Simulation summary

titanium disilicide (Fddd, orthorhombic), C54 structure, axes b < a < c, in compression along [010], other stresses relaxed; r2SCAN meta-GGA; initial modulus of elasticity 322 GPa
tungsten (Im-3m, cubic), in tension along [100], other stresses relaxed; r2SCAN meta-GGA; initial modulus of elasticity 461 GPa